First-principles data

K2 O9 Si4 (No. 2)
functional: r²SCAN
net magnetic moment μ: 0.00 Bohr magnetons per atom

F8 Ge3 (No. 14)
functional: r2SCAN+rVV10
net magnetic moment μ: 0.00 Bohr magnetons per atom

Ca1 La7 O32 Se1 Ta7 (No. 1)
functional: r2SCANh
net magnetic moment μ: 0.00 Bohr magnetons per atom

AgHg2CdInTeS4 (C2221)
functional: r2SCAN+rVV10
net magnetic moment μ: 0.00 Bohr magnetons per atom